formula  case  theory  mixing energy relative to isostructural ScSb₃SeTe₅ and ScSb₃STe₅ sheets [meV atom⁻¹]
Sc₂Sb₆SeSTe₁₀  atomically thin sheet  PBEsol  0.002